Calculated properties

* La2HgPbSi2 (Imm2): GGA-PBEsol electronic DOS in a window of about ±0.2 eV centered on the Fermi energy 0.383 states/eV per atom